Calculated properties

Mo<sub>2</sub>Nb<sub>2</sub>Se<sub>3</sub>Te<sub>5</sub>, 2D sheet; DFT-PBEsol; density of states within about 0.2 eV of the Fermi energy: 0.440 states/eV per atom
GeO<sub>4</sub>Si [Cmmm]; DFT-r2SCAN; lowest ω<sub>opt</sub>(Γ) (< 0 if imaginary): 194.9 1/cm; average high-frequency dielectric constant: 3.608